formula & symmetry & functional & average Ag-site bond length (3 nearest neighbors) [Å] \\
\hline
Ag$_2$KPO$_3$S & Cm, No. 8 & r2SCAN & 2.449 \\